Simulation summary

Task: estimate the RPBE ΔSCF on r2SCAN+rVV10 geometries result for an N atom (in C8H24N4Ta; bonded to 2 C and Ta, and to Ru of the surface; N-C 1.46 to 1.47 Å, N-Ta 2.08 Å, N-surface Ru 2.25 Å) of reacted Ta(NMe2)5 (split into C8H24N4Ta (on Ru) and C2H6N (on Ru)) on clean Ru(0001) surface (surface concentration Γ = 0.99 nm⁻²) (remark: not checked against measurements; other products may be lower).
Answer: core-level N 1s binding-energy shift (relative to N bonded to 2 C and Ta in gaseous Ta(NMe2)5, a mean over 5 such atoms, after adding the adsorbate-free surface's work function) 0.98 eV

Q: What does DFT-r2SCAN give for an O atom (bonded to 2 In and 2 Zn; 2.76 Å from the defect) at interstitial H (charge +1; as a hydroxyl; nearest metals Zn at 2.3 Å, Ga at 2.5 Å, Ga at 2.6 Å, Zn at 2.7 Å and Ga at 3.1 Å) in amorphous phase of In-Ga-Zn-O with 1:3:6 cation stoichiometry (remark: such values missed their lab check; a learned potential made the glass)?
A: The ¹⁷O quadrupolar coupling constant C_Q is -2.72 MHz and the EFG asymmetry parameter η is 0.72.

Q: What does HSE06 on r2SCAN geometries give for an O atom (bonded to 3 Ga and 1 Zn; 3.12 Å from the defect) at an O vacancy holding one H (charge +1; as H on metal; the missing O was bonded to 1 In, 2 Ga and 1 Zn; nearest metals Ga at 1.8 Å, Zn at 2.1 Å, Ga at 2.3 Å, In at 2.4 Å and Ga at 3.5 Å) in amorphous phase of In-Ga-Zn-O with 1:4:1 cation stoichiometry (remark: such values missed their lab check; a learned potential made the glass)?
A: The ¹⁷O quadrupolar coupling constant C_Q is 3.40 MHz.

Task: estimate the HSE06 on r2SCAN+rVV10 geometries result for indium- and gadolinium-codoped wurtzite AlN, with 12.5% and 12.5% of cation sites occupied, respectively (unstressed, disorder represented by a single Al$_{36}$In$_6$Gd$_6$N$_{48}$ quasirandom cell) (remark: this method missed its lab check; 4f levels left out).
Answer: computed band-gap energy (counting any defect levels) 3.79 eV